DFT results

Q: What does rev-vdW-DF2 give for Ba2BiSb3 (space group C2/m) (remark: doubtful: it includes the strain energy of another functional's geometry)?
A: The mixing enthalpy with respect to Fd-3m BaBi$_{2}$ and Fd-3m BaSb$_{2}$ is -0.149 meV atom⁻¹.